Computed values

| Formula | Space group | Theory | Result |
|---|---|---|---|
| tetragonal Ca$_{4}$Ge$_{2}$LiSn | I4/mcm, tetragonal | DFT-r2SCAN | volume 28 Å³/atom |
| monoclinic LiO$_{4}$SbSi | P2$_{1}$, monoclinic | r2SCAN+U | formation energy -2.4 eV/atom |
| tetragonal O$_{4}$SiSr$_{2}$ | I4/mmm, tetragonal | DFT-PBE | magnetic moment 0.0 μB/atom |
| RbAlC | C2/m | r2SCAN+rVV10 | magnetic moment 0.0 μB/atom |
| Li2FeN2 | Ibam | DFT-HSE06 | theoretical least direct gap 1.72 eV |
| triclinic SiTe$_{3}$Ti | P$\bar{1}$, triclinic | DFT-r2SCAN | formation energy -0.5 eV/atom |
| MnFeCo2P4 | Pmc21 | DFT-r2SCAN | formation energy -0.5 eV/atom |
| rhombohedral Ca$_{3}$Te$_{6}$Y$_{2}$ | R$\bar{3}$m, rhombohedral | DFT-HSE06 | theoretical least direct gap 2.48 eV |